First-principles data

crystal; case; method; remark; result
single Cs atom adsorbed on a free-standing 1H-MoS₂ monolayer containing one substitutional Nb at one Mo site; at its final position after adsorption; r²SCAN+rVV10; this method missed its lab check; atom–sheet distance, measured from the sheet's mid-plane 4.38 Å
amorphous In-Ga-Zn-O (In:Ga:Zn = 3:2:1); "O atom (of a hydroxyl; neighbours Ga at 1.91 Å (which has 4 O), In at 2.34 Å (6 O); H at 0.972 Å; 0.97 Å from the defect) at an O vacancy holding two H (charge +2; as one H on metal and a hydroxyl; the missing O was bonded to 2 In and 1 Ga; nearest metals In at 2.0 Å, In at 2.1 Å, Ga at 2.8 Å, Ga at 3.0 Å and Ga at 3.4 Å)"; r²SCAN ΔSCF; "a learned potential made the glass; without the cell's charged background, about 0.2 eV higher per unit of positive charge"; EB(O 1s) − ⟨EB(O 1s, defect-free film)⟩ 1.99 eV
Sc solute at the bcc Mo Σ7 (321)[1̄11] STGB; occupying Mo lattice sites, 1.08 solutes per nm²; PBEsol + Landauer transport; "the same calculation in r2SCAN missed its lab check on pure metals' clean boundaries; may not be converged"; "solute-induced increase in specific grain boundary resistance 0.084 fΩ m²; AR 0.822 fΩ m²; mean reflection coefficient for electrons 50.3 %; area-normalized Landauer conductance 0.6123 ×10¹⁵ S/m²"
clean Au(111); etch step ClF3(g) → ClF2 (on 2 Au) + F (on 2 Au) (ClF3 breaking its Cl-F bond), A = 1.16 nm² per surface cell; r²SCAN+rVV10; "not checked against measurements; no saddle was found; the barrier from the intact adsorbed state is unknown"; activation energy referenced to the starting configuration of the path 0.00 eV